First-principles data

The (Te$_{Si}$ + Te$_{Si}$) complex in diamond cubic elemental silicon in Fd$\bar{3}$m (charge +1, spin 1/2, about C3v symmetry, nucleus: Si with 4 Si at 2.35 to 2.36 Å, 5.73 Å from the atom with the most spin, mean of 6 alike) was studied in HSE (remark: probably depends on the cell's size; the isotropic part lacks core polarization), where its ²⁹Si A-tensor principal component of least magnitude equals -17.7 MHz, its ²⁹Si principal hyperfine coupling constant (intermediate in magnitude) equals -17.7 MHz and its ²⁹Si A-tensor eigenvalue of greatest magnitude equals -18.7 MHz. Within r2SCAN+rVV10, monoclinic (P21/c) Hf0.5Zr0.5O2 with Zn on 6.25% of the cation sites and W on 6.25% of the cation sites (stress-free, one quasi-random Hf14Zr14Zn2W2O64 cell) (remark: not checked against measurements) is found to have a mean high-frequency relative permittivity of 4.87. Al on La's site next to Al on La's site in hexagonal La2O3 in P-3m1 (charge +1, spin 1/2, about C1 symmetry, nucleus: Al with 4 O at 1.77 to 1.86 Å and 1 Al at 2.65 Å, part of the defect, 5.96 Å from the atom with the most spin) was studied in PBEsol on HSE06 geometries (remark: the isotropic part lacks core polarization), where its ²⁷Al isotropic hyperfine coupling constant equals -0.13 MHz and its ²⁷Al anisotropic hyperfine constant b (A∥ = a + 2b) equals 0.09 MHz. Within r2SCAN molecular dynamics, one impact of a neutral 25 eV Ar atom on bare m-HfO$_2$($\bar{1}$11) surface (angle of incidence 30° (normal = 0°), 1.97 Å from O 1.0 Å below the top and 0.48 Å from Hf 1.5 Å below the top, 0 K) (remark: one trajectory, not a mean) is found to have a maximum depth d$_{max}$ of Ar below the topmost host atom (negative above it) of -0.08 Å, a projectile–Hf distance of closest approach of 1.62 Å, a projectile–O distance of closest approach of 2.10 Å, a maximum recoil energy of any O target atom of 0.96 eV and a maximum recoil energy of any Hf target atom of 7.94 eV. Within HSE, O interstitial near the amorphous HfO$_2$/amorphous SiO$_2$ interface (1.0 Å deep in amorphous HfO$_2$ measured from interface 2, +2 state with 2 Hf and 1 O neighbours, -2 state with 2 Hf and 1 Si neighbours) (remark: one site in one model; the defect moves or rebonds away from this site; this method missed its lab check) is found to have an E(+2/0) − E$_V$, with E$_V$ of amorphous HfO$_2$ of 1.07 eV, a separation between the amorphous HfO$_2$ conduction-band edge and the +2/0 trap level, E$_C$ − E$_t$ of 4.48 eV, an E(+2/0) − E$_V$, with E$_V$ of amorphous SiO$_2$ of 1.55 eV and a separation between the amorphous SiO$_2$ conduction-band edge and the +2/0 trap level, E$_C$ − E$_t$ of 5.92 eV. Within r2SCAN+rVV10, the reaction O-H* + O-Al(iBu)2* → (O)2Al(iBu)* + isobutane (later ligand exchange; following O-H* + Al(iBu)3 → O-Al(iBu)2* + isobutane; the grafted Al is bonded to one O and one OH of the surface) on hydroxylated α-Al2O3(0001), with 15.3 bridging OH per nm² (1.37 nm² cell) is found to have a position of the slab's highest filled level on the vacuum scale following the reaction and release of any volatile product of -4.87 eV, a lowest unoccupied eigenvalue of the final-state slab (E$_{vac}$ = 0, any gas-phase product removed) of -0.87 eV and a Δμ$_z$ per cell (z outward, surface after the step minus surface before, any gaseous product removed) of 0.19 e Å. Within PBE0-D3(BJ)/SMD//B3LYP-D4, acidic W–N hydrolysis of WO$_2$(OH)-NHWO$_2$OH (oxidized W nitride surface cluster) with H$_3$O⁺(aq) (with 3 extra water molecules treated explicitly, 1 mol L⁻¹ etchant, via hydrolysis) (remark: this method missed its lab check; includes the metal's uptake of water; the metal may hold too few waters; forms with a further bridge, which can be much lower, were left out) is found to have a reactant-complex free energy at 25 °C, referenced to the free reactants of -21.0 kJ/mol, a ΔG‡ (W–N cleavage, 25 °C, vs. separated reactants) of 16.4 kJ/mol and a ΔG(separated reactants → product complex) at 25 °C of -71.7 kJ/mol. The reaction Nb-O + H2 → Nb-H + H-O of one molecule with one Nb-O bond in Nb$_2$O$_5$ glass (single typical site: bond length 2 Å, Nb under attack with 6 O neighbors, departing O with 2 Nb neighbors and a bond angle of 163°) was studied in rev-vdW-DF2 on r2SCAN+rVV10 geometries (remark: not checked against measurements; a learned potential made the glass; the search is unsure in glasses with a metal), where its energy of the unreacted molecule adjacent to the bond vs. the isolated molecule and guest-free glass equals 0.51 eV. Br diffusion along the Σ11 (113)[1-10] symmetric tilt grain boundary in fcc Rh was studied in RPBE (remark: the same calculation in r2SCAN missed its lab check), where its segregation energy referenced to the solute's lowest-energy site in bulk Rh (negative values favor segregation) equals -0.66 eV. A Zn atom (with a share of the trapped electrons; neighbours O at 1.95, 2.02 and 2.02 Å; nearest metal In at 2.55 Å; 4.16 Å from the defect) at interstitial H (charge -1; as a hydroxyl; nearest metals Zn at 2.4 Å, Zn at 2.4 Å, Zn at 2.7 Å, Zn at 2.7 Å and Zn at 3.0 Å) in amorphous In-Zn oxide (In:Zn = 1:5) was studied in LAK on r2SCAN geometries (remark: such values missed their lab check; a learned potential made the glass; it may ionize in a larger cell; metals trap two of the electrons, and in HSE06 such forms are almost never as stable as charge +1; includes a lasting rearrangement of the glass), where its nuclear quadrupole coupling constant C_Q of ⁶⁷Zn equals 21.9 MHz and its EFG asymmetry parameter η equals 0.21. Within LAK on r2SCAN geometries, an O atom (bonded to 4 Zn at 1.92 to 2.02 Å) in non-crystalline In-Zn oxide of metal composition In:Zn = 1:2 (pristine, quenched model 6) (remark: such values missed their lab check; a learned potential made the glass) is found to have a ¹⁷O quadrupolar coupling constant C_Q of -3.69 MHz. the step BH$_3$* + Cl* → BH$_2$* + HCl* on Mo(321) with a preadsorbed Cl coverage of 7.2 nm⁻² (surface cell area 1.11 nm²) was studied in rev-vdW-DF2 (remark: this method missed its lab check on clean surfaces' barriers; the layer rearranges into a higher form than its reference, and a lower one may exist), where its transition-state energy relative to the separately adsorbed reactants equals 2.23 eV and its reverse barrier referenced to the products adsorbed separately equals 0.69 eV. Within r²SCAN, a Ga atom (bonded to 6 O; to 5 O without the defect; 3.85 Å from the defect) at interstitial H (charge -1; as H on metal; nearest metals Ga at 1.6 Å, Zn at 2.1 Å, In at 2.8 Å, Zn at 3.0 Å and Zn at 3.2 Å) in In-Ga-Zn oxide (amorphous, 1:2:1 metal atomic ratio) (remark: not checked against measurements; a learned potential made the glass; usually not the lowest form at this charge; without the cell's charged background, about 0.2 eV higher per unit of positive charge; with the core hole its sign may differ) is found to have an initial-state Ga 1s core-level shift (CLS) from the mean Ga binding energy in the defect-free film of -0.19 eV and an initial-state chemical shift of the Ga 1s XPS binding energy from the same atom's defect-free value of -0.27 eV. Within r2SCAN+rVV10, one CO molecule in amorphous GeSe2 (at one cell's bottleneck, centred 2.36 Å from the nearest atom of the undisturbed glass, closest contact O to Se 3.06 Å, at the transition state) (remark: a learned potential made the glass; one of the path's saddles is unconfirmed, so the barrier may be too low) is found to have a molecular Bader charge of -0.09 e, an intramolecular bond length of 1.143 Å, a maximum displacement d$_{max}$ of any glass atom of 1.04 Å and a ΔE$_{strain}$ of the amorphous host of 0.49 eV. The (S$_{C}$ + V$_{C}$) complex in carbon in Fd$\bar{3}$m (total magnetic moment 1 μB for q = -1 and 0 μB for q = -2) was studied in HSE (remark: such barriers missed their lab check, and real ones can be far lower), where its classical barrier for electron capture at charge state -1 (configuration-coordinate diagram) equals 0.38 eV and its electron capture barrier from Marcus theory (initial charge state -1) equals 0.35 eV. SiH$_2$I$_2$ on Si-precovered (8.9 nm⁻²), Si-terminated Mo$_3$Si(110) (surface cell area 1.35 nm²) was studied in rev-vdW-DF2, where its net Bader charge of the adsorbate equals -0.02 e, its work function shift upon adsorption equals -0.14 eV and its maximum harmonic vibrational wavenumber of the adsorbate equals 2186 cm-1.